Calculated properties

According to r2SCAN, arsenopyrite-type FeAsTe has a calculated density of 7.98 g/cm^3, an energy above the lowest-energy combination of other phases of -4 meV atom⁻¹ and a cohesive energy Ec of 3.38 eV per atom. As measured, FeAsTe (P21/c) has a density of 7.98 g/cm³ (arsenopyrite type, 298 K, X-ray density).
At the r2SCAN+rVV10 level, CaAuAl [Pnma] shows a calculated density of 6.96 g/cm^3, an energy above the lowest-energy combination of other phases of -58 meV atom⁻¹, a cohesive energy Ec of 3.99 eV per atom and an electronic DOS g(EF) of 0.32 per eV per atom.
At the r2SCAN level, Pb₂MgTeO₆ [Fm3̄m] shows a calculated density of 8.64 g/cm^3, an energy above the lowest-energy combination of other phases of 6 meV atom⁻¹ and a cohesive energy Ec of 4.28 eV per atom.
At the r2SCAN+U level, WO₃ (tungsten(VI) oxide) [Ima2] shows a calculated density of 7.11 g/cm^3. Measurements on WO3 (P21/c) find a density of 7.16 g/cm³ (specific gravity).
At the r2SCAN+rVV10 level, AgCrTe₂ [R3m] shows a calculated density of 6.67 g/cm^3, an energy above the lowest-energy combination of other phases of 39 meV atom⁻¹ and a cohesive energy Ec of 3.26 eV per atom.
At the r2SCAN level, KZnHF₂ [P4/mmm] shows a calculated density of 3.81 g/cm^3, an energy above the lowest-energy combination of other phases of 64 meV atom⁻¹ and a cohesive energy Ec of 3.23 eV per atom.
At the r2SCAN+rVV10 level, hexagonal lithium cadmium borate shows a calculated density of 4.62 g/cm^3, an energy above the lowest-energy combination of other phases of -1 meV atom⁻¹ and a cohesive energy Ec of 5.14 eV per atom. When it is measured, the density is 4.5 g/cm³ (hexagonal, single crystal).
According to vdW-DF-cx, Ge₅Te₄I₂ [P3̄m1] has a calculated density of 5.97 g/cm^3.
At the r2SCAN+rVV10 level, Cs₂SrHgSb₂ [Pmc2₁] shows a calculated density of 5.99 g/cm^3 and a cohesive energy Ec of 2.36 eV per atom.
According to r2SCAN, Li₄NiNCl₂ [Immm] has a calculated density of 2.30 g/cm^3, an energy above the lowest-energy combination of other phases of 18 meV atom⁻¹, a cohesive energy Ec of 3.51 eV per atom and an electronic DOS g(EF) of 0.14 per eV per atom.
According to r2SCAN+rVV10, KNaNb2O6 [R3] has a calculated density of 4.55 g/cm^3, an energy above the lowest-energy combination of other phases of 16 meV atom⁻¹ and a cohesive energy Ec of 6.06 eV per atom. In the lab, K0.5Na0.5NbO3 (alloy, Amm2) shows a density of 4.46 g/cm³ (hot-pressed, dense ceramic).
At the r2SCAN level, RbSeO₂F [Ama2] shows a calculated density of 3.51 g/cm^3, an energy above the lowest-energy combination of other phases of 6 meV atom⁻¹ and a cohesive energy Ec of 3.62 eV per atom.
According to r2SCAN+rVV10, Hg₃InSe₄Br [P1] has a calculated density of 6.98 g/cm^3, an energy above the lowest-energy combination of other phases of 39 meV atom⁻¹ and a cohesive energy Ec of 2.32 eV per atom.
According to r2SCAN, TlGa(BO₃)₂ [P312] has a calculated density of 6.43 g/cm^3 and a cohesive energy Ec of 5.39 eV per atom.
According to r2SCAN, LiSrCu2P2 [P-3m1] has a calculated density of 4.77 g/cm^3, an energy above the lowest-energy combination of other phases of 13 meV atom⁻¹, a cohesive energy Ec of 3.71 eV per atom and an electronic DOS g(EF) of 0.42 per eV per atom.
According to r2SCAN, LiYPdSb [F4̄3m] has a calculated density of 7.01 g/cm^3, an energy above the lowest-energy combination of other phases of 270 meV atom⁻¹, a cohesive energy Ec of 3.84 eV per atom and an electronic DOS g(EF) of 0.41 per eV per atom.
At the r2SCAN level, BaTlIn2Pb [I-4m2] shows a calculated density of 7.93 g/cm^3, an energy above the lowest-energy combination of other phases of 22 meV atom⁻¹, a cohesive energy Ec of 2.78 eV per atom and an electronic DOS g(EF) of 0.33 per eV per atom.
At the r2SCAN level, SrGaAlO4 [P21] shows a calculated density of 4.17 g/cm^3, an energy above the lowest-energy combination of other phases of 8 meV atom⁻¹ and a cohesive energy Ec of 5.68 eV per atom.
At the r2SCAN level, Li5Cu2Ge2 [P-3m1] shows a calculated density of 4.11 g/cm^3, an energy above the lowest-energy combination of other phases of -4 meV atom⁻¹, a cohesive energy Ec of 2.92 eV per atom and an electronic DOS g(EF) of 0.13 per eV per atom.
According to r2SCAN+rVV10, Sr3Ge2O4Te3 [R3m] has a calculated density of 5.15 g/cm^3, an energy above the lowest-energy combination of other phases of -13 meV atom⁻¹ and a cohesive energy Ec of 4.75 eV per atom.
According to r2SCAN, Sr₅(AsO₄)₃Cl [P6₃/m] has a calculated density of 4.49 g/cm^3, an energy above the lowest-energy combination of other phases of -14 meV atom⁻¹ and a cohesive energy Ec of 5.09 eV per atom.
At the PBE level, Sc₃ZrS₄ [Pm3̄m] shows a calculated density of 4.14 g/cm^3, an energy above the lowest-energy combination of other phases of 87 meV atom⁻¹, a cohesive energy Ec of 5.61 eV per atom and an electronic DOS g(EF) of 0.59 per eV per atom.
According to r2SCAN, Hf₃Zr₃ReBi₂ [Ama2] has a calculated density of 11.53 g/cm^3, an energy above the lowest-energy combination of other phases of 19 meV atom⁻¹, a cohesive energy Ec of 5.70 eV per atom and an electronic DOS g(EF) of 0.59 per eV per atom.
At the r2SCAN level, Ru₃Al₂ [I4/mmm] shows a calculated density of 8.90 g/cm^3, an energy above the lowest-energy combination of other phases of 39 meV atom⁻¹, a cohesive energy Ec of 5.75 eV per atom and an electronic DOS g(EF) of 0.56 per eV per atom.